NiFe2I6Br2 (P-3) by r2SCAN+U+rVV10 -> principal EFG component V_zz at the I site 38.7 ×10²¹ V/m², electric field gradient asymmetry η at the iodine nucleus 0.79, I quadrupolar coupling magnitude 643 MHz, highest zero-field quadrupole resonance frequency of the I nuclei 176 MHz, principal EFG component V_zz at the Br site 21.1 ×10²¹ V/m², electric field gradient asymmetry η at the bromine nucleus 0.00
Li₂CoCrS₄ (C2/m) by r²SCAN -> net magnetization 0.00 μB/atom